Calculated properties

Migration of the Mo vacancy in tetragonal molybdenum disilicide (I4/mmm) (diffusion of a constituent element) was studied in PBEsol on r²SCAN geometries (remark: not checked against measurements; a structure wasn't relaxed in its final electronic state; activation energies built on it missed their lab check), where its migration energy in the (001) plane equals 6.35 eV and its upper bound on the 3D migration barrier equals 9.08 eV.
O hopping between interstitial positions in bcc tantalum (path: the lowest for long-range travel) was studied in DFT (PBEsol), where its activation energy for migration equals 1.03 eV.
Cu diffusion by exchange with a vacancy in hexagonal osmium (P6_3/mmc) (substituting for Os, as a complex with a vacant Os site) was studied in PBEsol on r²SCAN geometries (remark: not checked against measurements), where its migration energy in the (001) plane equals 2.90 eV, its upper bound on the 3D migration barrier equals 3.03 eV, its highest transition-state energy among the impurity hops, referenced to the ground-state impurity–vacancy complex equals 1.30 eV and its solute–vacancy binding energy (positive = attractive) equals 0.34 eV.
K hopping between interstitial positions in cubic carbon (Fd-3m) (path: the lowest for long-range travel, charge +1) was studied in hybrid DFT (HSE06) (remark: a doubtful electronic state), where its activation energy for migration equals 2.59 eV.
the Al adatom on Al/Sc-terminated L12 Al3Sc(100) (ideal cut, lowest-energy termination) was studied in DFT (r2SCAN) (remark: this method missed its lab check on pure metals' adatoms), where its hopping barrier equals 0.16 eV and its total activation energy of diffusion (E_form + E_mig), stoichiometric crystal at 300 °C equals 1.48 eV.
Within RPBE, diffusion of the Nb(Co)-V(Co) complex in hcp cobalt (P6_3/mmc) (path: the lowest for long-range travel) is found to have an activation energy for migration of 1.03 eV.
the Cu vacancy on Al-terminated C2/m CuAl(11-1) (reconstructed within the 1×1 surface cell to the lowest energy found, bulk cell angle β = 125°) was studied in RPBE (remark: the same calculation in r2SCAN missed its lab check on pure metals' adatoms; a lower path may exist; another, rearranged cut of this plane is lower; this form of the face wouldn't be stable in equilibrium), where its energy barrier to migration parallel to [1-10] equals 1.25 eV and its energy barrier to migration at right angles to [1-10] equals 1.41 eV.
Within RPBE, Ta migration by the vacancy mechanism in rock-salt ZrN (Fm-3m) (path: the lowest for long-range travel, on Zr's site, paired with a vacancy of Zr) (remark: not checked against measurements) is found to have an activation energy for migration of 4.03 eV.
Si hopping between interstitial positions in monoclinic HZO (Pc) (an ordered alloy, path: the lowest for long-range travel along one line, charge +4) was studied in DFT (PBEsol) (remark: not checked against measurements), where its activation energy for migration equals 2.06 eV.
Within DFT (r2SCAN), Cu diffusion by exchange with a vacancy in hexagonal pentatitanium trisilicide (P6_3/mcm) (substituting for Ti, as a complex with a vacant Ti site) (remark: not checked against measurements; activation energies built on it missed their lab check) is found to have a migration barrier E_m (∥ [001]) of 2.48 eV, an upper bound on the 3D migration barrier of 2.80 eV and a highest transition-state energy among the impurity hops, referenced to the ground-state impurity–vacancy complex of 1.31 eV.
Li hopping between interstitial positions in cubic tungsten mononitride (Pm-3m) was studied in optB86b-vdW on r²SCAN geometries (remark: not checked against measurements), where its migration barrier in all three dimensions equals 7.05 eV and its formation energy of the highest transition state for Li migration, referenced to bulk Li equals 5.18 eV.
Within DFT (PBEsol), diffusion of the W(Hf)-V(Hf) complex in ferroelectric orthorhombic hafnia (path: the lowest for long-range travel along one line, charge -2) (remark: not checked against measurements) is found to have an activation energy for migration of 2.76 eV.
Diffusion of the Si(Ge)-V(Ge) complex in argutite (germania) (path: the lowest for long-range travel along one line, charge -4) was studied in DFT (PBEsol) (remark: not checked against measurements), where its activation energy for migration equals 2.63 eV.
Within DFT (r2SCAN), diffusion of the Si(Cu)-V(Cu) complex in fcc copper (path: the lowest for long-range travel) is found to have an activation energy for migration of 0.77 eV.
in-plane diffusion of the Ru self-interstitial at the Σ5 (310)[001] symmetric tilt GB of CsCl-type RuAl was studied in RPBE (remark: not checked against measurements; may depend on the cell's width), where its [001] migration barrier equals 0.44 eV, its [1-30] migration barrier equals 0.99 eV, its migration barrier along the easiest direction, referenced to bulk equals 0.38 eV and its migration barrier in the easiest direction minus the bulk's, plus the segregation energy equals -3.04 eV.
A vacancy on the Al sublattice (V(Al)) in cubic rhodium aluminide (Pm-3m) was studied in DFT (PBEsol) (remark: the same calculation in r2SCAN missed its lab check on diffusion in compounds), where its activation energy for migration equals 2.13 eV and its Q (formation plus migration), stoichiometric crystal at 300 °C equals 3.07 eV.
Diffusion of the C(Si)-V(Si) complex in diamond cubic silicon (Fd-3m) (path: the lowest for long-range travel, charge -1) was studied in hybrid DFT (HSE06), where its activation energy for migration equals 2.74 eV.
Within DFT (PBEsol), Mn migration by the interstitial mechanism in rutile SnO2 (P42/mnm) (path: the lowest for long-range travel along one line, charge +3) (remark: not checked against measurements) is found to have an activation energy for migration of 0.55 eV and a migration volume (positive if pressure raises the barrier) of 1.7 Å^3.
He hopping between interstitial positions in rock-salt titanium nitride (Fm-3m) (path: the lowest for long-range travel) was studied in DFT (r2SCAN) (remark: not checked against measurements), where its activation energy for migration equals 0.78 eV, its migration volume (positive if pressure raises the barrier) equals 2.2 Å^3, its strain derivative of the migration barrier for biaxial strain in the (001) plane (tensile positive), minimum over orientations equals -240 meV/%, its biaxial strain sensitivity of the activation energy for migration, (001) plane, tension positive, signed maximum over orientations equals 25 meV/%, its (∂E_m/∂ε)_min over orientations, uniaxial stress along [100], tension positive equals -99 meV/% and its (∂E_m/∂ε)_max over orientations, uniaxial stress along [100], tension positive equals 119 meV/%.
Within DFT (PBEsol), Zr migration by the interstitial mechanism in zinc-blende SiGe (F-43m) (an ordered alloy, path: the lowest for long-range travel, charge 0) (remark: not checked against measurements) is found to have an activation energy for migration of 2.11 eV, a migration volume (positive if pressure raises the barrier) of 11.3 Å^3, a strain derivative of the migration barrier for biaxial strain in the (001) plane (tensile positive), minimum over orientations of -120 meV/%, a biaxial strain sensitivity of the activation energy for migration, (001) plane, tension positive, signed maximum over orientations of -38 meV/%, a (∂E_m/∂ε)_min over orientations, uniaxial stress along [110], tension positive of -109 meV/% and a (∂E_m/∂ε)_max over orientations, uniaxial stress along [110], tension positive of 40 meV/%.
Within PBEsol on r²SCAN geometries, Mo diffusion by exchange with a vacancy in hexagonal zirconium (P6_3/mmc) (substituting for Zr, as a complex with a vacant Zr site) (remark: not checked against measurements; a lower path may be missing) is found to have a migration energy in the (001) plane of 0.63 eV, an upper bound on the 3D migration barrier of 0.77 eV and a highest transition-state energy among the impurity hops, referenced to the ground-state impurity–vacancy complex of 0.63 eV.
Diffusion of the Zn(Ti)-V(Ti) complex in C54 titanium disilicide (Fddd) (path: the lowest for long-range travel along one line) was studied in RPBE (remark: not checked against measurements), where its activation energy for migration equals 3.55 eV, its migration volume (positive if pressure raises the barrier) equals 11.0 Å^3, its dE_m/dε for in-plane biaxial strain, (001) plane (ε > 0 in tension) equals -128 meV/% and its slope of the hopping barrier versus tensile strain for uniaxial loading along [100] equals -20 meV/%.
Ga hopping between interstitial positions in monoclinic zirconium dioxide (path: the lowest for long-range travel along one line, charge +1) was studied in DFT (PBEsol) (remark: not checked against measurements), where its activation energy for migration equals 2.56 eV.
Within RPBE, paired Os and Al vacancies in tetragonal Os2Al3 (I4/mmm) (remark: the same calculation in r2SCAN missed its lab check on diffusion in compounds; a lower path may exist; uses lower magnetic states in which it wasn't relaxed) is found to have a basal-plane migration energy of 1.43 eV, a sum of defect formation energy and basal-plane migration barrier, stoichiometric crystal at 300 °C of 4.44 eV, an activation energy for migration along [001] of 3.55 eV and an E_a of diffusion along [001], formation energy included, stoichiometric material at 300 °C of 6.56 eV.
Paired Sc and Si vacancies in orthorhombic scandium monosilicide (Cmcm) was studied in RPBE (remark: the same calculation in r2SCAN missed its lab check on diffusion in compounds), where its activation energy for migration along [001] equals 1.30 eV and its E_a of diffusion along [001], formation energy included, stoichiometric material at 300 °C equals 4.41 eV.
Au diffusion by exchange with a vacancy in tetragonal dimolybdenum nitride (I4_1/amd) (substituting for Mo, as a complex with a vacant Mo site) was studied in optB86b-vdW on r²SCAN geometries (remark: not checked against measurements; the host's order may not be its lowest; the perfect host can distort, which makes this less sure; activation energies built on it missed their lab check), where its migration barrier in all three dimensions equals 3.16 eV and its highest transition-state energy among the impurity hops, referenced to the ground-state impurity–vacancy complex equals 2.46 eV.
the Si atom adsorbed on the Si-terminated (001) surface of Pt2Si (space group I4/mmm) (lowest-energy termination, no surface reconstruction) was studied in DFT (PBEsol) (remark: the same calculation in r2SCAN missed its lab check on pure metals' adatoms; this ideal face wouldn't be stable in equilibrium), where its hopping barrier equals 0.25 eV and its total activation energy of diffusion (E_form + E_mig), stoichiometric crystal at 300 °C equals 2.16 eV.
W migration by the vacancy mechanism in Ta2C (P-3m1) (on Ta's site, paired with a vacancy of Ta) was studied in RPBE on r²SCAN geometries (remark: not checked against measurements; activation energies built on it missed their lab check), where its migration energy in the (001) plane equals 3.75 eV, its upper bound on the 3D migration barrier equals 4.11 eV and its highest transition-state energy among the impurity hops, referenced to the ground-state impurity–vacancy complex equals 3.75 eV.
diffusion of the Ti self-interstitial along the coincidence interface of C54 TiSi2(001) with two sheets of graphene (matched at 1:4 surface cells, rotated by 0.1°, graphene strained by -2.8% and -3.4%, with a the shortest axis and c the longest) was studied in r²SCAN+rVV10 (remark: the same calculation in r2SCAN missed its lab check; an idealized interface; the defect's lowest form includes an antisite, and might come apart), where its [110] migration barrier equals 2.72 eV and its activation energy for in-plane migration normal to [110] equals 2.49 eV.
An Al interstitial (Al(i)) in rhombohedral Al5Mo (R-3c) was studied in RPBE (remark: the same calculation in r2SCAN missed its lab check on diffusion in compounds), where its basal-plane migration energy equals 0.25 eV and its sum of defect formation energy and basal-plane migration barrier, stoichiometric crystal at 300 °C equals 4.53 eV.
the Lu adatom on Al-terminated L12 Al3Lu(110) (lowest-energy termination, no surface reconstruction) was studied in RPBE (remark: the same calculation in r2SCAN missed its lab check on pure metals' adatoms; its lowest form is Lu on Al's site plus Al adatom; this ideal face wouldn't be stable in equilibrium), where its energy barrier to migration at right angles to [001] equals 0.98 eV, its activation energy for diffusion perpendicular to [001] (formation + migration), stoichiometric crystal at 300 °C equals 1.65 eV and its hopping barrier across [001] measured from the deepest metastable state on the hop path equals 0.95 eV.
A vacancy on the Pd sublattice (V(Pd)) in trigonal Pd2Al3 (P-3m1) was studied in DFT (r2SCAN) (remark: this method missed its lab check on diffusion in compounds; a lower path may exist), where its activation energy for migration along [001] equals 2.44 eV and its E_a of diffusion along [001], formation energy included, stoichiometric material at 300 °C equals 3.51 eV.